## adsorbate-free Ir(111), band of the Ir-C stretch of CH3 bonded to Ir (one mode per cell) at the reacting site after the step Pt(MeCp)Me3 → Pt(MeCp)Me2* + Me*, 1.0 nm² cell
rev-vdW-DF2 results
remark: not checked against measurements; other bonds also changed, which the equation doesn't show; the product may have lower forms
surface-normal component of the infrared intensity per cell: 0.0 km/mol

## monoclinic HfO2 in P21/c, Si on Hf's site next to Sn on Hf's site, charge -1, spin 1/2, about C1 symmetry, nucleus: Si with 4 O at 1.65 to 1.72 Å, part of the defect, 3.92 Å from the atom with the most spin
r2SCAN on HSE06 geometries results
remark: this charge is never the stable one; the isotropic part lacks core polarization
²⁹Si isotropic hf coupling (Axx + Ayy + Azz)/3: -25.5 MHz
axial component b of the ²⁹Si hyperfine tensor (A∥ = a + 2b): -1.12 MHz

## In₄AsP₃ in #215, substitutional Te on the P site, an ordered alloy, in the growth that favours it most, with chemical potentials relative to the elements of -0.88 eV for Te and -0.7 eV for P
r2SCAN+rVV10 with HSE06 band edges results
remark: not checked against measurements
formation energy at the VBM for charge state +1: -0.59 eV
formation energy with the Fermi level at midgap: -0.01 eV

## individual Zr adatom at the Cu(111) B-step with triangular microfacets
RPBE results
remark: the adatom is metastable, as it's lower once it enters or rearranges the surface
E(step foot) − E(terrace): -1.001 eV

## a-In–Ga–Zn–O with cation ratio In:Ga:Zn = 3:2:1, O atom (bonded to 2 In and 1 Ga; 2.75 Å from the defect) at an O vacancy holding two H (charge 0; as two H on metals; the missing O was bonded to 3 In and 1 Ga; nearest metals In at 2.1 Å, Ga at 2.2 Å, In at 2.4 Å, In at 2.4 Å and Ga at 3.7 Å)
HSE06 on r2SCAN geometries results
remark: such values missed their lab check; a learned potential made the glass
¹⁷O QCC (C_Q): 5.34 MHz

## stack of 6 WSe₂ monolayers in AbA/BcB/AbA/BcB/CaC/AbA order from the bottom, sites lettered from the bottom, anions in capitals
HSE06 on r2SCAN+rVV10 geometries results
remark: not checked against measurements
calculated E_gap: 1.6 eV

## fluorinated monoclinic ZrO₂(001) with 7.5 bridging F per nm², recoil ejection of ZrF from the surface, kick along the outward normal to the group ZrF as a whole with ligands that it shared with its neighbours, which has 4 Zr-O, 1 Zr-F and 1 F-Zr bonds to the surface and whose Zr lies 1.14 Å below the highest atom, 1.07 nm² cell at 0 K, one trajectory after a recoil of 12.28 eV
r2SCAN molecular dynamics results
remark: may be off, as the trajectory didn't conserve energy well
outgoing polar angle θ_out of ZrF₂O at the point of escape: 25 degrees
lateral KE of the ejected ZrF₂O as it comes clear: 0.15 eV
internal kinetic energy E_kin,int of ZrF₂O on clearing the surface: 0.94 eV
substrate kinetic energy as ZrF₂O escapes from the surface: 1.65 eV
max. displacement in the slab as the ZrF₂O group gets clear: 0.79 Å

## gallium phosphide, substitutional Ag on the Ga site, in its lowest form at each charge
r²SCAN results
remark: not checked against measurements
charge-state transition level (2−/1−) referenced to the VBM: 0.68 eV
pressure coefficient of the (-1/-2) transition level relative to the valence band maximum: 6 meV/GPa
d(EC − ET)/dp, -1/-2 level: -25 meV/GPa

## decomposition step of surface-bound cyclic CH(SiI₂)CHCHCHCH to cyclic CH(SiI)CHCHCHCH plus adsorbed I on Si/Ti-terminated Ti₅Si₃(0001)
optB88-vdW//rev-vdW-DF2 results
remark: not checked against measurements; the surface itself rearranges; the program warned about an electronic state
energy of reaction with all species adsorbed separately: -1.37 eV

## polar orthorhombic (Pca21) Hf0.25Zr0.75O2 with Ga on 12.5% of the cation sites and compensating vacancies on 3.12% of the O sites, stress-free, one quasi-random Zr21Hf7Ga4O62 cell, uniform polarization reversal with oxygen crossing the cation planes, through Pbcm
r²SCAN results
remark: not checked against measurements; the polar phase is strongly distorted; includes an atom's hop to another site
ΔEsw (switching barrier): 152.2 meV per formula unit
ΔE(reversed − initial), same dopant site occupancy: 18.0 meV per formula unit
Ps along c (ΔP/2): 78.0 μC/cm2

## amorphous Ga-Zn-O with Ga:Zn = 1:5, O atom (of a hydroxyl; neighbours Zn at 2.02 Å (which has 4 O), Zn at 2.06 Å (5 O), Zn at 2.06 Å (4 O); H at 0.975 Å; 0.97 Å from the defect) at interstitial H (charge +1; as a hydroxyl; nearest metals Zn at 2.4 Å, Zn at 2.4 Å, Zn at 2.5 Å, Zn at 2.6 Å and Zn at 2.8 Å)
HSE06 on r2SCAN geometries results
remark: such values missed their lab check; a learned potential made the glass; includes a lasting rearrangement of the glass
¹⁷O QCC (C_Q): -6.03 MHz
ηQ: 0.18

## reaction H₂O₂ + GeF(OH)(GeH₃)₂ → H₂O + GeF(OH)(GeH₃)(OGeH₃) in aqueous solution, undissociated molecules at 1 mol/L in pure water, no explicit solvent
DLPNO-CCSD(T)/CBS//B3LYP-D4 plus ωB97M-V/SMD solvation results
remark: checked against only a few measurements
ΔrG(25 °C): -383.1 kJ/mol

## Ru-site Sn in amorphous Ru₇₂B₂₈, mean over sites
PBEsol on r2SCAN geometries results
remark: not checked against measurements; a learned potential made the glass; some hops differ from the host atom's; sites were chosen for an easy hop of the host's atom
Eb(solute–V_Ru), neighbouring pair, positive for attraction: 0.50 eV

## the aqueous cleavage of the Si-O bond of SiF3-OSO2OH (a cluster model of SiO2 in sulfuric acid) by HF with H3O⁺, 3 further explicit waters, etchant at 1 mol/L, its parts already together, associative path
ωB97M-V/C-PCM//B3LYP-D4 results
remark: this method missed its lab check
Gibbs energy of the addition intermediate at 25 °C measured from the isolated reactants: -4.1 kJ/mol

## pre-reactive complex for the protonolysis reaction Ta(OH)I₄ + H₂O → Ta(OH)₂I₃ + HI in the gas phase, singlet
r2SCAN-D4//ωB97X-D3(BJ) results
remark: not checked against measurements
enthalpy minus the summed enthalpies of the isolated reactants, all at 298 K: -67.9 kJ/mol

## pristine m-WO₃(001) after substitution of S for 3.7 O/nm², reaction O(surface) + H2S(g) → S(surface) + H2O(g), 1.08 nm² cell
r2SCAN+rVV10 results
remark: not checked against measurements
ΔEr averaged over coverage from 0 to this value: 0.12 eV
interval-averaged reaction energy (coverage from 2.8/nm² to the current coverage): 0.12 eV